| crystal | symmetry | theory | Y 4d PDOS at E_F (states/eV/Y atom) | P 3p PDOS at E_F (states/eV/P atom) |
|---|---|---|---|---|
| Y7P3 | P63mc | r2SCAN+rVV10 | 0.82 | 0.10 |